Task: estimate the DFT (PBEsol) result for Al3NP2 [Imm2] (at 20 GPa) (remark: without LO-TO splitting).
Answer: highest-frequency Γ mode without LO–TO splitting 780 1/cm

Task: estimate the hybrid DFT (HSE06) result for tetragonal Co2 Ru1 Si2 [I4/mmm] (+2% (001) biaxial strain, out-of-plane dimension fixed).
Answer: density of states N(E) averaged over approximately E_F ± 0.2 eV 0.224 states/eV per atom, spin polarisation near the Fermi level -34.66 %, maximum local spin moment 1.002 Bohr magnetons, strain energy -70.42 meV/atom and average in-plane normal stress (+ tensile, − compressive) 1.224 GPa